- ZrSiO4 [Cmmm]: DFT (PBE) crystallographic density Dx 4.815 g/cm³, average nearest-neighbor distance ⟨dNN⟩ 1.866 angstrom, a-axis length 6.413 angstrom, length of lattice vector b 6.612 angstrom, c lattice constant 2.982 angstrom, mean distance d_avg of the 6 nearest atoms from the Zr site 2.086 angstrom [measured: ZrSiO4 (zircon, I41/amd): density = 4.7 g/cm³ (mineral)]
- La4TeS3O4 [Cm], +1% biaxial strain in the (100) plane: DFT (PBE) strain-induced change in total energy 1.511 meV/atom, mean in-plane stress σ∥ (positive = tensile) 1.271 GPa